Calculated properties

Task: estimate the r2SCAN+rVV10 result for BaN2 in I4/mmm (on the lattice of SrN2).
Answer: density of electronic states g(E) within roughly 0.2 eV on either side of the Fermi level 0.471 states/eV per atom and average band velocity magnitude at E_F 6.408 10⁵ m/s

Q: What does AM05 give for monoclinic VB4 in C2/m, No. 12?
A: The density of electronic states g(E) within roughly 0.4 eV on either side of the Fermi level is 0.319 states/eV per atom.

Q: What does HSE06 give for layered LiNbO2 (+1% biaxial strain parallel to (10-10)) (remark: without LO-TO splitting)?
A: The highest optical phonon frequency at Γ is 725 1/cm.

Q: What does HISS give for Mn2Ge in P63/mmc?
A: The calculated energy gap is 0.00 eV.

Task: estimate the GAM result for rhombohedral ScAlN2 in R-3m, No. 166 (under 2.5 GPa) (remark: without LO-TO splitting).
Answer: highest optical phonon frequency at Γ 656 1/cm

Q: What does MACE-MPA-0 (machine-learned potential) give for rhombohedral RbCd4P2Sb in R-3m, No. 166 (remark: without LO-TO splitting)?
A: The highest optical phonon frequency at Γ is 235 1/cm.

Task: estimate the DD-r2SCANH+SOC result for orthorhombic BaSrBiInS5 in Cmc2_1, No. 36.
Answer: calculated energy gap 2.51 eV

Measurements on Ce2O2S (P-3m1) find a formation enthalpy of -430 kcal/mol (298 K).
Task: estimate the MACE-MPA-0 (machine-learned potential) result for trigonal Ce2O2S in P-3m1, No. 164.
Answer: ΔE_f -3.16 eV atom⁻¹

Q: What does r2SCAN give for orthorhombic SnGeSi4 in Imm2, No. 44?
A: The hole effective mass (harmonic mean over directions) is 0.166 m₀, the G_VRH is 56.26 GPa, the E_VRH is 136.8 GPa, the Poisson's ratio from the Hill-averaged bulk and shear moduli is 0.216 and the empirical-model Hv is 8.496 GPa.

Task: estimate the PET-OMat-S (machine-learned potential) result for triclinic Zn2SiGePAs3 in P1, No. 1 (remark: without LO-TO splitting).
Answer: highest optical phonon frequency at Γ 423 1/cm

Task: estimate the PBEsol result for K4IClBr2 in I-4 (+0.75% biaxial strain in the (001) plane).
Answer: volume 49.3 Å³ per atom

Q: What does PBEsol give for Ba4Zn3HgAs4 in P1?
A: The lowest zone-center optical phonon frequency (negative if imaginary) is 45.33 1/cm.

Q: What does N12 give for tetragonal Ba2IrZnN in P4/mmm, No. 123 (under uniaxial strain of +1% in the [110] direction)?
A: The density of electronic states g(E) within roughly 0.2 eV on either side of the Fermi level is 0.470 states/eV per atom, the strain energy E_s is 0.136 meV atom⁻¹ and the longitudinal stress in uniaxial tension (+) or compression (−) is 0.190 GPa.

Task: estimate the PET-MAD-S 1.6 (machine-learned potential) result for rhombohedral Ga3AlBP5 in R3m, No. 160.
Answer: lowest zone-center optical phonon frequency (negative if imaginary) 64.72 1/cm

Task: estimate the HSE06 result for trigonal RaSr2S3 in P-3m1, No. 164.
Answer: calculated energy gap 3.28 eV

Q: What does HSE12s give for tetragonal Zr2Cd3 in P4/nmm, No. 129 (remark: doubtful)?
A: The density of electronic states g(E) within roughly 0.2 eV on either side of the Fermi level is 0.583 states/eV per atom.